Calculated properties

- carbon (C) (Fd-3m), substitutional As complexed with substitutional N, charge +1, spin 1/2, about Cs symmetry, nucleus: C with 4 C at 1.48 to 1.55 Å, 1.48 Å from the atom with the most spin, mean of 2 alike: HSE ¹³C isotropic hyperfine parameter a_iso -27.1 MHz, dipolar part of the ¹³C hyperfine interaction, (A∥ − A_iso)/2 1.13 MHz, spin density integrated over the atom's Voronoi cell -0.002 electrons, integrated s spin density inside the atomic PAW sphere -0.004 electrons, local p-channel spin population (PAW-sphere projection) -0.017 electrons
- 4H-carborundum (P63mc), C-on-Si antisite defect complexed with O substituting for C, 4H polytype, charge +1, spin 1/2, on the hexagonal site of C and the quasi-cubic site of Si, about Cs symmetry, nucleus: C with 3 C at 1.56 to 1.57 Å, part of the defect and with the most spin: DD-PBE0 on HSE06 geometries ¹³C isotropic hyperfine parameter a_iso 91.8 MHz, dipolar part of the ¹³C hyperfine interaction, (A∥ − A_iso)/2 58.8 MHz, spin density integrated over the atom's Voronoi cell 0.552 electrons
- monoclinic ZrO2 (P21/c), C on O's site next to C on O's site, charge +1, spin 1/2, on the O site with 3 Zr at a mean 2.09 Å and the O site with 3 Zr at a mean 2.09 Å, about C1 symmetry, nucleus: C with 1 C at 1.29 Å and 3 Zr at 2.24 to 2.69 Å, part of the defect, 1.29 Å from the atom with the most spin: r²SCAN on HSE06 geometries (remark: in a test radical the isotropic part was over 25% off the all-electron value) ¹³C isotropic hyperfine parameter a_iso 19.8 MHz, dipolar part of the ¹³C hyperfine interaction, (A∥ − A_iso)/2 22.1 MHz
- BN (F-43m), C on N's site next to Mg on B's site, charge -1, spin 1/2, about C3v symmetry, nucleus: C with 3 B at 1.54 Å and 1 Mg at 1.88 Å, part of the defect and with the most spin: DD-PBE0 on HSE06 geometries ¹³C isotropic hyperfine parameter a_iso 73.3 MHz, dipolar part of the ¹³C hyperfine interaction, (A∥ − A_iso)/2 70.9 MHz, spin density integrated over the atom's Voronoi cell 0.636 electrons
- sapphire (aluminum(III) oxide), C substituting for Al complexed with Ga substituting for Al, charge 0, spin 1/2, about C1 symmetry, nucleus: C with 3 O at 1.38 to 1.39 Å, part of the defect and with the most spin: PBEsol on HSE06 geometries (remark: this charge is never the stable one) ¹³C isotropic hyperfine parameter a_iso 316 MHz, dipolar part of the ¹³C hyperfine interaction, (A∥ − A_iso)/2 72.8 MHz, spin density integrated over the atom's Voronoi cell 0.615 electrons
- β-trisilicon tetranitride, C substituting for Si complexed with Ge substituting for Si, charge +1, spin 1/2, about C1 symmetry, nucleus: C with 3 N at 1.38 to 1.40 Å, part of the defect, 2.55 Å from the atom with the most spin: HSE ¹³C isotropic hyperfine parameter a_iso 0.23 MHz, dipolar part of the ¹³C hyperfine interaction, (A∥ − A_iso)/2 0.82 MHz, spin density integrated over the atom's Voronoi cell -0.001 electrons
- monoclinic gallium sesquioxide, C substituting for O complexed with Si substituting for Ga, charge 0, spin 1/2, on the Ga site with 4 O at a mean 1.84 Å and the O site with 3 Ga at a mean 1.87 Å, about C1 symmetry, nucleus: C with 1 Si at 1.77 Å and 2 Ga at 1.89 to 1.94 Å, part of the defect and with the most spin: r²SCAN on HSE06 geometries (remark: in a test radical the isotropic part was over 25% off the all-electron value) ¹³C isotropic hyperfine parameter a_iso 142 MHz, dipolar part of the ¹³C hyperfine interaction, (A∥ − A_iso)/2 70.9 MHz